| compound | case | theory | remark | result |
|---|---|---|---|---|
| AlMe2Cl adsorbed on a free monolayer of MoSe2 | non-dissociative adsorption, θ = 0.66 nm⁻² | r2SCAN+rVV10 | not checked against measurements; counts from the monomer, though the vapour can be largely dimers | adsorption energy (negative if bound) -0.58 eV |
| O2 adsorbed on amorphous Al2O3 with 7.2 OH per nm² | coverage 0.90 per nm², intact | RPBE-D3//r2SCAN+rVV10 | not checked against measurements; one small patch, and a learned potential made the glass; the surface is metastable, as it has a lower form | adsorption energy (negative if bound) -0.10 eV |
| 3-hexyne adsorbed on Si(100)-(2×1), with one OH and one H on each dimer, and every OH on the same side of the row | coverage 0.85 per nm², intact | r2SCAN+rVV10 | not checked against measurements; at best metastable, as a reacted form is lower in r2SCAN+rVV10 | adsorption energy (negative if bound) -0.63 eV |
| Rh(CH2CHCH2)3 on O-precovered Rh(111) (10.2 O/nm²) | A = 1.57 nm² | rev-vdW-DF2 | this method missed its lab check on clean surfaces | adsorption energy (negative if bound) -1.32 eV |
| AlCl3 adsorbed on Mo(110)-(2×1)-O with 0.5 ML O in threefold hollows | non-dissociative adsorption, θ = 0.89 nm⁻² | r2SCAN+rVV10 | not checked against measurements; counts from the monomer, though the vapour can be largely dimers; at best metastable, as a reacted form is lower in r2SCAN+rVV10 | adsorption energy (negative if bound) -2.22 eV |
| CO2 on fluorinated m-HfO2(001) (7.6 bridging F/nm²) | non-dissociative adsorption, θ = 0.95 nm⁻² | r2SCAN+rVV10 | not checked against measurements; one of several forms of this termination; the surface is metastable, as it has a lower form | adsorption energy (negative if bound) -0.61 eV |
| atomic O adsorbed on fluorinated anatase TiO2(001), with 4.7 terminal F per nm² | θ = 0.78 nm⁻² | ωB97M-V//r2SCAN+rVV10 | not checked against measurements; the real surface's reconstruction is left out | adsorption energy (negative if bound) -1.82 eV; adsorption energy (against half a free O2 molecule) 0.86 eV |
| RuO4 adsorbed on the α-cristobalite SiO2 (101) surface with 2.4 OSiMe3 nm⁻² and 2.4 OH nm⁻² | non-dissociative adsorption, θ = 0.61 nm⁻² | rev-vdW-DF2//r2SCAN+rVV10 | not checked against measurements; one of several forms of this termination; at best metastable, as a reacted form is lower in r2SCAN+rVV10 | adsorption energy (negative if bound) -0.42 eV |